Computed values

With r²SCAN+rVV10, we obtain for the (0001) surface of hexagonal La2O3, initially bare, after adsorbing 1.7 HCl per square nanometre (1.20 nm^2 surface supercell) (remark: from a provisional projection) a mean ICOHP per Cl-La bond, added Cl with 3 La neighbors of -1.91 eV and an ICOBI_avg (Cl–La) for added Cl with 3 Cl–La bonds of 0.30.